[ωB97M-V//ωB97X-D3(BJ)] the gas-phase ligand exchange MoH(O)2I + SiH4 → MoH2(O)2 + SiH3I (remark: not checked against measurements): ΔH_rxn at 298 K = 67.0 kJ/mol, reaction Gibbs free energy (T = 100 °C, p = 1 bar) = 64.4 kJ/mol, reaction Gibbs free energy (T = 200 °C, p = 1 bar) = 63.6 kJ/mol, reaction Gibbs free energy (T = 300 °C, p = 1 bar) = 62.9 kJ/mol, reaction Gibbs free energy (T = 400 °C, p = 1 bar) = 62.1 kJ/mol